{"compound": "dried amorphous SiO2, with strained, exposed Si and 1.4 free OH per nm²", "system": "C atom (bonded to 3 H and O; one of 3 alike) of intact adsorbed Si(nPr)(OMe)3, coverage 0.69 per nm²", "method": "r²SCAN ΔSCF on r²SCAN+rVV10 geometries", "remark": "its lab check passed, but had no case like this; one small patch, and a learned potential made the glass; the surface is metastable, as it has a lower form", "E_B(C 1s) (adsorbate-free surface E_vac = 0, calibrated to one experimental line) [eV]": 292.85}